DFT results

* AlN (space group F-43m), cleavage on the (100) plane, cut between atomic planes 1.09 Å apart, with N outermost on one side and Al on the other: r2SCAN+rVV10 on r2SCAN geometries (remark: not checked against measurements) peak cohesive stress in unrelaxed cleavage, approximated by the stress at r2SCAN's peak-stress opening 92.2 GPa
* ZnTe (space group F-43m), decohesion between adjacent (100) planes, cut between atomic planes 1.53 Å apart, with Zn outermost on one side and Te on the other: r²SCAN (remark: not checked against measurements) critical cleavage stress σ_c for rigid separation 16.1 GPa, separation δ at maximum traction 0.97 Å